Within r2SCAN+rVV10, hexagonal VPt2Sb3 [P-6m2] is found to have an atomic volume of 20.9 Å³/atom. trigonal CaHg2Cl6 [P-31m] was studied in DFT (r2SCAN), where its bulk modulus B equals 38 GPa. Cu8Cr4Ge7O24 [P-3m1] was studied in r2SCAN+U, where its D_calc equals 6.00 g cm⁻³ and its ΔE vs. competing phases equals 95 meV/atom. The (311) surface of MgPo [Fm-3m] was studied in DFT (r2SCAN), where its E_surf equals 0.33 J m-2.